Simulation summary

When W (Im-3m) is calculated with HSE03, the density of states within about 0.4 eV of the Fermi level is 0.365 states/eV per atom.
We ran optB86b-vdW on a Hf-on-vanadium substitution (Hf_V) in VIr3 (Pm-3m) (1/8 substitution) (remark: doubtful: it includes the strain energy of another functional's geometry) and found that its substitution energy is -1.31 eV.
When Ti2Pt2S6TeSe (P1) is calculated with vdW-DF3-opt1, the formation energy is -0.90 eV per atom.
We ran r2SCAN+D3(BJ) on an O-on-Se substitution (O_Se) in 2H-niobium diselenide (P6_3/mmc) (1/16 substitution) and found that its lattice constant a is 3.427 Å, its lattice constant c is 12.94 Å, its mean distance from the doped site to its 3 nearest neighbours is 2.061 Å and its change in volume per atom is -1.459 %.
We ran r²SCAN on Ru16SiGe (C2/m) and found that its volume is 13.6 Å³ per atom.
We ran HSE12s on a neutral Li self-interstitial (Li_i) in Li2MgRuO4 (P2/m) (simulation box of 32 atoms) (remark: doubtful) and found that its calculated widest gap near the Fermi level is 1.847 eV.
When a neutral Y vacancy defect (Vac_Y) (4-fold site) in Y3Al2 (P4/mbm) (simulation box of 30 atoms) is calculated with mBEEF, the density of states within about 0.4 eV of the Fermi level is 0.975 states/eV per atom.
We ran vdW-DF-C09 on a Pt-on-Cu substitution (Pt_Cu) in Sc3Cu3SiGe2 (P31m) (1/9 substitution) (remark: doubtful: it includes the strain energy of another functional's geometry) and found that its substitution energy is -1.18 eV.
We ran MS1 on Mn3Fe (P6_3/mmc) and found that its density of states within about 0.2 eV of the Fermi level is 1.213 states/eV per atom.
When Ti substituting for Ni in BaNiO3 (P63mc) (1 in 6) is calculated with PBEsol, the lattice constant a is 5.618 Å, the lattice constant c is 4.797 Å, the mean distance from the doped site to its 6 nearest neighbours is 1.955 Å and the change in volume per atom is 1.226 %.
We ran HSE06 on the La3As2S (010) surface (Immm) (slab thickness = 9.0 Å) (remark: doubtful: it includes the strain energy of another functional's geometry) and found that its surface energy is 0.62 J/m².
When the (010) surface of Sr3MgIn (Cmcm) (11.0 Å film) is calculated with optPBE-vdW, the calculated band gap is 0.00 eV.
We ran r²SCAN on nickel carbide (P6_322) and found that its formation energy is 0.05 eV per atom. In the lab, Ni3C (R-3c) shows a formation enthalpy of 38.49 kJ/mol (298 K).
When the (11-20) surface of Co2NiCu3 (P3m1) (6.2 Å film) is calculated with PBEsol, the surface energy is 2.34 J/m².
We ran HSE06 on a S-on-Se substitution (S_Se) (4-fold site) in Rh4InSe8 (I-4m2) (1/16 substitution) (remark: doubtful: it includes the strain energy of another functional's geometry) and found that its substitution energy is -0.06 eV.
When the Fr2PdH6 (110) surface (Fm-3m) (slab thickness = 6.4 Å) is calculated with HSE06, the ionization energy is 5.47 eV.